CCSD(T)//ωB97X-D3(BJ) gives the gas-phase ion-pair formation e⁻ + MgMe(OH) → Mg(OH)⁺ + CH3⁻ + e⁻ (remark: not checked against measurements) a 0 K thermochemical limit for the reaction of 10.07 eV.

optB88-vdW//rev-vdW-DF2 predicts that SiH3Cl* ⟶ SiH3* + Cl* at the Si-terminated (011) facet of IrSi (lattice constants b < a < c) (remark: not checked against measurements) has a ΔE_rxn (species adsorbed separately) of -1.47 eV.

CCSD(T)//ωB97X-D3(BJ) predicts that gas-phase FeF(CO)2 fragmenting into Fe(CO)2 and atomic fluorine (remark: not checked against measurements; a ground state's spin is unsure; spin-contaminated) has a ΔE_diss(0 K) of 4.90 eV.

HSE06 gives an aluminum interstitial defect (Al_i) in HZO (space group P-1, triclinic) (ordered alloy) (remark: a lower state may be missing; the host's gap may be too narrow; this method missed its lab check) a transition level ε(3+/+) measured from the VBM of 4.42 eV and a transition level ε(3+/+) measured down from the CBM of 1.02 eV.

r2SCAN-D4//ωB97X-D3(BJ) predicts that the gas-phase dissociation SiMe2(NiPr2) → SiMe(NiPr2) + CH3 (remark: not checked against measurements) has a ΔE_diss(0 K) of 2.12 eV.

r2SCAN ΔSCF on r2SCAN+rVV10 geometries predicts that a surface Zr atom (bonded to 6 O, and to S of the adsorbate; 1.2 Å below the adsorbate-free surface's top heavy atom) beside reacted MeSH (split into CH3S (on Zr) and H (on O)) on (-111)-oriented monoclinic ZrO2 after surface hydroxylation (4.5 × 10¹⁴ OH/cm² in bridging sites) (θ = 0.75 nm⁻²) (remark: its lab check passed, but had no case like this; its calibration, in a metal, may not carry over; other products may be lower; less sure for a transition metal in a compound) has a Zr 3d5/2 binding energy (referenced to the vacuum level of the adsorbate-free surface, calibrated to one measured line) of 186.04 eV.

HSE06 on r2SCAN geometries gives an Cu atom inserted into amorphous Al2SiO5 (q = +1, E_F = E_g/2 above the VBM, average of the lowest-energy sites of all cells) (remark: not checked against measurements; a learned potential made the glass) a solution energy referenced to the isolated Cu atom of -2.36 eV.

HSE06 on r2SCAN geometries gives the intrinsic stacking fault (ISF) on (111) in carbon (space group Fd-3m, cubic) (normal strain of −3% across the plane (negative = compressive), σ_⊥ held at the resulting value and its work included, one per 46 Å in a periodic cell) (remark: not checked against measurements; a shift away from the gap comes only from the repetition) a calculated narrowing of the energy gap E_g of -0.045 eV, a VBM shift relative to the perfect crystal of -0.020 eV and a conduction band offset relative to the perfect crystal (positive upward) of 0.025 eV.

scalar-relativistic ωB97M-V predicts that the isolated neutral Cl–Pb diatomic system (pair energy minus the sum of the isolated-atom energies, lowest state found) (remark: not checked against measurements; lacks spin-orbit coupling, which matters here) has a two-body interaction energy at 1.6 Å separation of 12.27 eV, a two-body interaction energy at 1.8 Å separation of 2.778 eV, a two-body interaction energy at 2 Å separation of -1.520 eV and a two-body interaction energy at 2.2 Å separation of -3.271 eV.

PBE0-D3(BJ)/SMD//B3LYP-D4 with 12 explicit outer waters gives the binding of F⁻ to [Ba(H2O)9]²⁺ in water to give [BaF(H2O)7]⁺ and 2 H2O (remark: the same calculation in ωB97M-V/SMD missed its lab check; the method's mean absolute error on like measurements is 2.2 log units) a decadic logarithm of the complexation constant at 25 °C of 1.3.

r²SCAN gives V_O defect in the interface region of a-Al2O3 on a-SiO2 (1.4 Å deep in the a-SiO2 layer measured from interface 2, bonded to 1 Al and 1 Si) (remark: one site in one model; not converged with the cell's size; the same calculation in HSE06 missed its lab check) an effective correlation energy U (negative for negative-U behavior), charge state +1 of -1.02 eV.

PBEsol on HSE06 geometries gives a vacancy of Al in α-Al2O3 (space group R-3c) (charge +3, spin 2, about C1 symmetry, nucleus: O with 4 Al at 1.86 to 1.97 Å, 2.33 Å from the atom with the most spin) (remark: a lower, rearranged state exists; the state is in doubt; the ground state is unsure) a ¹⁷O A_iso of -3.51 MHz, a ¹⁷O dipolar hyperfine coupling T (A∥ = a_iso + 2T) of -5.17 MHz, a quadrupolar coupling constant χ of oxygen-17 of 2.81 MHz and a Voronoi atomic spin population ρ of 0.125 electrons.

PBEsol ΔSCF on r2SCAN+rVV10 geometries predicts that a surface Mo atom (bonded to 10 Mo, and to N of the adsorbate; level with the adsorbate-free surface's top heavy atom; one of 2 alike) beside intact adsorbed NO on clean (110) surface of molybdenum (θ = 0.89 nm⁻²) has an E_B(Mo 3d5/2) (E_F = 0, calibrated to one experimental line) of 227.74 eV and a Mo 3d5/2 CLS relative to the substrate component of -0.15 eV.

r²SCAN gives antimony-doped Si3Ge (P-4m2) containing 2.5×10²⁰ cm⁻³ of substitutional Sb_Ge (2.08% of that sublattice) (ordered alloy, periodically repeated neutral dopants, lattice constants fixed at the undoped r2SCAN values, no SOC) (remark: the same calculation in HSE06 missed its lab check; the sampled k-points may miss some valleys) a Drude effective mass of the pure host with as many conduction electrons on a homogeneous positive background of 0.436 m0 and an unscreened Drude plasma energy with the dopants replaced by jellium at the same free-electron density of 0.892 eV.

PBEsol gives wurtzite AlN with Ca on 4.17% of the cation sites and O on 4.17% of the anion sites (stress-free, one Al46Ca2N46O2 SQS, homogeneous ferroelectric reversal along the path through the layered-hexagonal nonpolar reference) (remark: not checked against measurements) a polarization switching barrier of 180.4 meV per formula unit, an energy of the switched state referenced to the as-built state, dopants staying on the same sites of 2.9 meV per formula unit and a spontaneous polarisation along c, taken as half the switched charge of 128.1 μC cm⁻².

r²SCAN gives Al-terminated CsCl-type NiAl(100) with an ordered adlayer of one O atom per primitive surface cell (single primitive cell in the surface plane, no lateral supercell) (remark: the layer's order was imposed) a mean Al-O bond length at the interface with the substrate, added-atom bonds only of 1.77 Å.

PBEsol predicts that interfacial Ni in the Rh(111)/Al2O3(0001) coincidence interface (alpha polymorph of Al2O3, Al-terminated) (1 solute per 0.75 nm², 3:1 surface unit cell match, twist angle 30°, Al2O3 strain -2.2% and -2.2%) (remark: the same calculation in r2SCAN missed its lab check; an idealized interface, with no sites tried inside the Al2O3; the cell's two interfaces act on each other across the thin layer) has a solute-induced change in the work of separation per solute atom in the Rice-Wang model, solute on the Rh side after fracture (negative = embrittling) of 0.12 eV.

r2SCAN+rVV10 predicts that zb-ZnO:Sr with Sr on 4.17% of cation sites (unstressed, disorder represented by a single Zn46Sr2O48 quasirandom cell) (remark: not checked against measurements) has an energy above the wurtzite phase of 20.1 meV per formula unit.

DD-RSH-CAM + a hydrogenic model with r2SCAN's band mass predicts that a sodium interstitial defect (Na_i) in zinc-blende aluminum antimonide (remark: a lower state may be missing; spin-orbit coupling matters here, and is left out; this method missed its lab check) has a transition level ε(+/0) measured from the VBM of 1.76 eV and a transition level ε(+/0) measured down from the CBM of 0.03 eV.

PBEsol gives SrTiO3 (perovskite, 4 f.u. cell, 1 Ba in place of Sr) ((001) film at -3% biaxial strain, space group Cmm2) (remark: not checked against measurements; for one orientation of the dopants) a calculated bandgap energy of 2.09 eV.

RPBE on rescaled r2SCAN geometries gives the bound F–vacancy pair, with the vacancy on the Os site, in OsAl (space group Pm-3m, cubic) (fluorine absorbed from gaseous F2 at a site bordered by 2 Al, counting the cost of creating the vacancy by moving one Os to its elemental phase) (remark: not checked against measurements) a solution energy E_sol excluding zero-point energy of -0.27 eV and an energy of solution corrected for zero-point vibrations using r2SCAN frequencies of -0.26 eV.

scalar-relativistic r2SCAN gives the isolated neutral He–Na diatomic system (μ < 0 if Na is δ−, lowest-energy electronic solution found) a permanent dipole moment (PDM) at R = 0.25 Å of -0.55 D, a permanent dipole moment (PDM) at R = 0.3 Å of -0.70 D, a permanent dipole moment (PDM) at R = 0.35 Å of -0.76 D, a permanent dipole moment (PDM) at R = 0.4 Å of -0.79 D, a permanent dipole moment (PDM) at R = 0.45 Å of -0.81 D and a permanent dipole moment (PDM) at R = 0.5 Å of -0.90 D.

transition-state theory on ωB97M-V//r2SCAN+rVV10 predicts that the reaction OH* + CF3COOH → O2CCF3* + H2O on amorphous SiO2 with 4.1 OH per nm² (1.45 nm² cell, gas at 10 Pa) (remark: r2SCAN+rVV10 missed its lab check on sticking probabilities; one patch of a glass that a learned potential made; the slab has a lower form) has a log10(net TOF / s⁻¹) at 150 °C, without competing reactions of -4.8, a log10(net TOF / s⁻¹) at 250 °C, without competing reactions of -4.3, a log10(net TOF / s⁻¹) at 350 °C, without competing reactions of -3.9 and a log10(net TOF / s⁻¹) at 450 °C, without competing reactions of -3.7.

LAK + Boltzmann transport predicts that Si-terminated fluorite CoSi2(111) with one surface Si vacancy per cell (terminated with the top layer 0.77 Å above the next ((Co)) layer, surface cell area 147 Å²) (remark: the same calculation in r2SCAN missed its lab check on pure metals) has a degree of diffuse electron scattering, 1 - p (0 when purely specular) of 0.687, a slope of film resistivity versus inverse thickness per surface, thick-film limit of 13.09 μΩ cm nm, a diffuse scattering cross-section per defect, σ_diff of 57.1 Å² and a defect contribution to resistivity times film thickness, relative to the clean surface and normalized to 1 defect/nm² of 10.88 μΩ cm nm.

LDA predicts that Al-substituted rutile TiO2 (16-f.u. supercell, 2 Al_Ti, 1 oxygen vacancy) (coherent (110) epitaxy on RuO2, most stable of the configurations tested, Cm) (remark: not checked against measurements; the rutile cell can't hold a distortion that may lower it; for one orientation of the dopants) has a calculated bandgap energy of 2.04 eV.

r2SCAN-D4//ωB97X-D3(BJ) predicts that gaseous H2O (name: water) (remark: this method's mean absolute error is over its lab check's limit) has a vertical ionization energy of 12.54 eV.

ωB97M-V//ωB97X-D3(BJ) predicts that the gas-phase dissociative electron attachment e⁻ + SiF3(NiPr2) → SiF3⁻ + NiPr2 (remark: not checked against measurements) has a 0 K thermochemical limit for the reaction of 2.04 eV.

r2SCAN+rVV10 gives tetrakis(dimethylamido)hafnium adsorbed on a full inhibitor layer of bis(dimethylamino)dimethylsilane (bound by SiMe2(NMe2)2 → SiC4H12N* + C2H6N*; 1.3 per nm²), less one molecule per cell, on bare C54-TiSi2(001) (1.57 nm² cell) (remark: the slab has a lower form) a shortest Hf–Si distance between the molecule and the surface (Hf in the molecule, Si in the surface) of 2.83 Å, a shortest N–Ti distance between the molecule and the surface (N in the molecule, Ti in the surface) of 2.13 Å, an elevation of the precursor's Hf above the highest non-hydrogen atom of the undisturbed layer of -0.9 Å and a total Bader charge of the adsorbed molecule of -0.27 e.

r2SCAN+rVV10//rev-vdW-DF2 predicts that Ni(PF3)2 adsorbed at the Ni-terminated (100) face of δ-Ni2Si, with axes b < a < c (remark: the same calculation in rev-vdW-DF2 missed its lab check; some starts fell apart, so it may be short-lived) has a ΔE_form (ref. Ni(s), HF(g), PH3(g), H2(g)) of -5.66 eV.

PBE0-D3(BJ) gives gaseous PH2(CF3) a P-H bond length (central atom to ligand) of 1.417 Å, a P-C bond length (central atom to ligand) of 1.882 Å, a q(P) of the central atom, IAO of 0.16 e and an atoms-in-molecules (AIM) charge of the central P atom of 1.55 e.

ωB97X-D3(BJ) predicts that gaseous GaClBr2 (name: dibromochlorogallium) has a Hirshfeld charge on Ga of 0.46 e, a Hirshfeld charge on Cl of -0.18 e and a charge on each bromine atom by Hirshfeld partitioning of -0.14 e.

scalar-relativistic LDA gives the isolated neutral Nb–Hf diatomic system (pair energy minus the sum of the isolated-atom energies, lowest state found) (remark: not checked against measurements; lacks spin-orbit coupling, which matters here) a two-body interaction energy at 1.1 Å separation of 125.5 eV, a two-body interaction energy at 1.2 Å separation of 75.99 eV, a two-body interaction energy at 1.3 Å separation of 45.00 eV, a two-body interaction energy at 1.4 Å separation of 25.32 eV, a two-body interaction energy at 1.5 Å separation of 12.99 eV and a two-body interaction energy at 1.6 Å separation of 5.436 eV.